clean Ru(0001), reaction Ru(EtCp)2 → C14H17Ru* + H* (by C-H scission; Ru(EtCp)2 = bis(ethylcyclopentadienyl)ruthenium) at a full inhibitor layer of benzenethiol (bound by PhSH → C6H5* + S* + ½ H2; 1.9 per nm²), less one molecule per cell,, 1.57 nm² cell by r2SCAN+rVV10 (remark: not checked against measurements; no path to this product was searched; the inhibitors move aside, over an unknown barrier) → reaction energy (from the separated reactants to the adsorbed products) -1.89 eV
zinc blende boron nitride, substitutional Si impurity at the N site, charge -1, no free-carrier scattering, 1e20 defects/cm³ by r2SCAN + T-matrix and Boltzmann transport (remark: this method missed its lab check on dopants that give free carriers) → lattice thermal conductivity at 300 K (with only the defect's mass change) 585 W/(m K)